Crystal & System & Method & Calculated smallest direct gap [eV] \\
\hline
α-LiFeO2-type lithium indate & under biaxial strain of +3.6% in the (001) plane, other dimensions fixed & HSE06@PBE & 3.650 \\